DFT results

Compound	Space group	Case	Theory	Mean density of states in a window of roughly ±0.4 eV centred on EF [states/eV per atom]
SrCaNb2O6	I-42m, #121	Mg at the Ca position (Mg_Ca), 1-in-4 replacement	HSE06	0.252
Hf2VN2	C2/m, #12	-	SCAN	0.405
AuCu5Sn5Bi	P1, #1	neutral Cu-on-Sn antisite defect (Cu_Sn) (site 2 of 5), cell size N_atoms = 24	HSE06	0.304
YbMgSi	Pnma, #62	Cd at the Mg position (Cd_Mg), 1-in-8 replacement	r²SCAN+rVV10	4.732
ScHf5Si4	P4/m, #83	neutral vacant Si site (Va_Si), cell size N_atoms = 40	HSE06	0.565
InGa4P2Sb3	R3m, #160	-	HISS	0.016
Mg2TiRh4In	P4/mmm, #123	neutral vacant Ti site (Va_Ti), cell size N_atoms = 32	r2SCAN	0.384
Ca3Sc3ZnS8	R-3m, #166	-	HSE06	0.198